DFT results

According to r2SCAN meta-GGA, ordered Mg1.5Zn1.5Ga4 (Immm) has an ε_2^inter(0.5 eV) of 125, an ε_2^inter(0.75 eV) of 80, an ε_2^inter(1 eV) of 64, an ε_2^inter(1.25 eV) of 52, an ε_2^inter(1.5 eV) of 49 and an ε_2^inter(2 eV) of 38.

At the r2SCAN meta-GGA level, YRu2RhB (P4/mmm) shows an yttrium 4d occupation number per atom of 2.0, an occupied Y 4d band center relative to the Fermi level of -2.13 eV, a ruthenium 4d occupation number per atom of 7.3, an occupied Ru 4d band center relative to the Fermi level of -2.01 eV, a rhodium 4d occupation number per atom of 8.2 and an occupied Rh 4d band center relative to the Fermi level of -2.60 eV.

At the r2SCAN meta-GGA level, TiTaGeC (P-6m2) (remark: metallic, and in good metals electrons carry most of the heat) shows a Pugh's ductility index (B/G) of 2.55, a longitudinal acoustic velocity of 5.53 km s⁻¹, a transverse speed of sound of 2.81 km s⁻¹, a mean acoustic wave velocity of 3.15 km s⁻¹, a characteristic Debye temperature Θ of 392 K and a minimal lattice thermal conductivity (k_min) of 1.1 W m⁻¹ K⁻¹.

According to r²SCAN+U+rVV10, CeFeBr6 (P-31m) has a heat of formation of -1.38 eV atom⁻¹.

At the r2SCAN meta-GGA level, Ag2AuF (R3m) shows a real part of the dielectric function at 633 nm of 5.4 and a dielectric loss factor ε″ at 633 nm wavelength of 3.4.

According to r²SCAN+rVV10, La3GeS2 (P-3m1) has a R at λ = 450 nm of 29 %, a R at λ = 550 nm of 27 %, a R at λ = 633 nm of 30 % and a R at λ = 650 nm of 30 %.

At the r²SCAN+rVV10 level, Rb3Ac3NpSe8 (R-3m) shows a volume of 37.2 Å³ per atom.

At the r2SCAN meta-GGA level, Ca5AgAu2 (I4/mcm) shows a number of interstitial electrons per formula unit of 0.11.